First-principles data

compound & case & functional & remark & energy relative to the polar Pca21 film [meV per formula unit] \\
\hline
silicon-doped tetragonal-phase HfO$_{2}$ (P42/nmc), doping level 6.25% of cation sites & clamped to the polar phase's (111) plane at +2% biaxial strain, in its own lowest orientation, one quasi-random Hf30Si2O64 cell & HSE06 on r2SCAN+rVV10 geometries & the same calculation in r2SCAN+rVV10 missed its lab check; the polar phase is strongly distorted; the tetragonal cell is distorted, and is tetragonal only on average & -27.6 \\
Ba-doped polar orthorhombic ZrO$_{2}$ (Pca2₁) with Ba on 3.12% of cation sites and charge-compensating vacancies on 1.56% of O sites & clamped to the polar phase's (001) plane at -2% biaxial strain, in its own lowest orientation, one quasi-random Zr31BaO63 cell & DFT-LDA & not checked against measurements & -23.3 \\
Ce-doped polar orthorhombic HfO$_{2}$ (Pca2₁) with Ce on 6.25% of cation sites & clamped to the polar phase's (111) plane at -1% biaxial strain, in its own lowest orientation, one quasi-random Hf30Ce2O64 cell & HSE06 on r2SCAN+rVV10 geometries & not checked against measurements & 0.0 \\
P21/c ZrO$_{2}$ with 6.25% of the cations replaced by Sc, charge-balanced by O vacancies at 1.56% site concentration & clamped to the polar phase's (001) plane at -2% biaxial strain, in its own lowest orientation, one quasi-random Zr30Sc2O63 cell & r2SCAN+rVV10 & not checked against measurements & -24.3 \\
orthorhombic antipolar Hf$_{0.5}$Zr$_{0.5}$O$_{2}$ (space group No. 61, Pbca) containing gadolinium on 6.25% of its cation sites and charge-balancing oxygen vacancies on 1.56% of its O sites & clamped to the polar phase's (111) plane at +1% biaxial strain, in its own lowest orientation, one quasi-random Hf15Zr15Gd2O63 cell & r2SCAN+rVV10 & not checked against measurements & -11.6 \\
polar orthorhombic (Pca21) ZrO2 with Ce on 6.25% of the cation sites & clamped to the polar phase's (001) plane at 0% biaxial strain, in its own lowest orientation, one quasi-random Zr30Ce2O64 cell & r2SCAN+rVV10 & not checked against measurements & 0.0 \\
Hf$_{0.5}$Zr$_{0.5}$O$_{2}$ in the orthorhombic Pbcn structure with 6.25% Sc on the cation sublattice and 1.56% charge-compensating vacancies on the O sublattice & clamped to the polar phase's (001) plane at -2% biaxial strain, in its own lowest orientation, one quasi-random Hf15Zr15Sc2O63 cell & DFT (PBEsol) & not checked against measurements & 69.4 \\
tetragonal P42/nmc HfO$_{2}$ & clamped to the polar phase's (101) plane at 0% biaxial strain, in its own lowest orientation & DFT (PBEsol) & the same calculation in r2SCAN+rVV10 missed its lab check & 76.8 \\
silicon-doped tetragonal-phase Hf$_{0.5}$Zr$_{0.5}$O$_{2}$ (P42/nmc), doping level 6.25% of cation sites & clamped to the polar phase's (001) plane at -2% biaxial strain, in its own lowest orientation, one quasi-random Hf15Zr15Si2O64 cell & HSE06 on r2SCAN+rVV10 geometries & the same calculation in r2SCAN+rVV10 missed its lab check; the tetragonal cell is distorted, and is tetragonal only on average & -49.4 \\
Ge:Hf$_{0.5}$Zr$_{0.5}$O$_{2}$ in the antipolar Pbca phase, 6.25 cation% Ge & clamped to the polar phase's (111) plane at 0% biaxial strain, in its own lowest orientation, one quasi-random Hf15Zr15Ge2O64 cell & r2SCAN+rVV10 & not checked against measurements & 13.4 \\
centrosymmetric orthorhombic Hf$_{0.5}$Zr$_{0.5}$O$_{2}$ (Pbcn) & clamped to the polar phase's (001) plane at -2% biaxial strain, in its own lowest orientation, one quasi-random Hf16Zr16O64 cell & DFT-LDA & not checked against measurements & 108.5 \\
titanium-doped tetragonal-phase Hf$_{0.5}$Zr$_{0.5}$O$_{2}$ (P42/nmc), doping level 6.25% of cation sites & clamped to the polar phase's (001) plane at -3% biaxial strain, in its own lowest orientation, one quasi-random Hf15Zr15Ti2O64 cell & r2SCAN+rVV10 & this method missed its lab check & 8.8 \\
tetragonal (P42/nmc) Hf0.5Zr0.5O2 with La on 6.25% of the cation sites and compensating vacancies on 1.56% of the O sites & clamped to the polar phase's (111) plane at +2% biaxial strain, in its own lowest orientation, one quasi-random Hf15Zr15La2O63 cell & HSE06 on r2SCAN+rVV10 geometries & the same calculation in r2SCAN+rVV10 missed its lab check; the tetragonal cell is distorted, and is tetragonal only on average & 2.7 \\
monoclinic (P21/c) HfO2 with Ca on 3.12% of the cation sites and compensating vacancies on 1.56% of the O sites & clamped to the polar phase's (001) plane at +1% biaxial strain, in its own lowest orientation, one quasi-random Hf31CaO63 cell & DFT (PBEsol) & not checked against measurements & -52.2 \\
Ge:ZrO$_{2}$ in the antipolar Pbca phase, 6.25 cation% Ge & clamped to the polar phase's (001) plane at -1% biaxial strain, in its own lowest orientation, one quasi-random Zr30Ge2O64 cell & DFT-LDA & not checked against measurements & 0.1 \\
orthorhombic antipolar HfO$_{2}$ (space group No. 61, Pbca) containing strontium on 3.12% of its cation sites and charge-balancing oxygen vacancies on 1.56% of its O sites & clamped to the polar phase's (001) plane at -1% biaxial strain, in its own lowest orientation, one quasi-random Hf31SrO63 cell & DFT (PBEsol) & not checked against measurements & -20.8 \\
tetragonal (P42/nmc) ZrO2 & clamped to the polar phase's (001) plane at +2% biaxial strain, in its own lowest orientation & r2SCAN meta-GGA & the same calculation in r2SCAN+rVV10 missed its lab check; the tetragonal cell is distorted, and is tetragonal only on average & -30.3 \\
polar orthorhombic (Pca21) ZrO2 with Sr on 3.12% of the cation sites and compensating vacancies on 1.56% of the O sites & clamped to the polar phase's (001) plane at -3% biaxial strain, in its own lowest orientation, one quasi-random Zr31SrO63 cell & r2SCAN+rVV10 & not checked against measurements & -60.6 \\